Computed values

Formula  Space group  System  Method  Remark  Ballistic conductance (Fermi level shifted by -0.2 eV) [G₀]  Ballistic conductance (Fermi level shifted by -0.1 eV) [G₀]  Ballistic conductance (Fermi level shifted by +0.1 eV) [G₀]  Ballistic conductance (Fermi level shifted by +0.2 eV) [G₀]
TaN  P-6m2  freestanding NW (wire axis ∥ [0001], D = 0.87 nm), longitudinal transport at 300 K, one 16-atom Ta8N8 unit per period  PBEsol on rescaled r²SCAN geometries  not checked against measurements  5.70  5.94  6.90  7.14